Simulation summary

Ruddlesden–Popper Sr3Zr2O7 [Cmc21]
functional: r2SCAN meta-GGA
calculated band gap E_g: 4.3 eV

tetragonal Nb4N3
functional: r2SCAN meta-GGA
calculated band gap E_g: 0.0 eV
observed: Nb4N3 (tetragonal, I4/mmm): band gap 0 eV (a metal, no gap)

NaScSnO4 [Pmc21]
functional: HSE06 hybrid DFT
calculated band gap E_g: 4.5 eV

TlYS2 [R-3m]
functional: an optimally tuned hybrid with spin-orbit coupling
calculated band gap E_g: 2.2 eV

Li2BaTe2 [Pnma]
functional: HSE06 hybrid DFT
calculated band gap E_g: 2.5 eV

Cs2CdSnTe4 [I-42m]
functional: GW (G0W0@r2SCAN)
calculated band gap E_g: 2.1 eV

Ba2SrO3 [P-3m1]
functional: HSE06 hybrid DFT
calculated band gap E_g: 3.7 eV

NaAgF4 [I4/mcm]
functional: HSE06 hybrid DFT
calculated band gap E_g: 3.4 eV

In2SnSe [I-42d]
functional: HSE06 hybrid DFT
calculated band gap E_g: 0.0 eV

CuCrTeO6 [Pnn2]
functional: HSE06 hybrid DFT
calculated band gap E_g: 1.0 eV

SrWN3 [C2/m]
functional: r2SCAN meta-GGA
calculated band gap E_g: 0.1 eV

rhombohedral SbI3 [R-3]
functional: HSE06 hybrid DFT
calculated band gap E_g: 2.6 eV
observed: band gap 2.3 eV

KCaBO3 [C2/c]
functional: HSE06 hybrid DFT
calculated band gap E_g: 5.2 eV

CaGdO2 [R-3m]
functional: HSE06 hybrid DFT
calculated band gap E_g: 0.0 eV

BaSbO2I [Cmcm]
functional: r2SCAN meta-GGA
calculated band gap E_g: 3.0 eV

BaIn2Te4 [Cccm]
functional: HSE06 hybrid DFT
calculated band gap E_g: 1.7 eV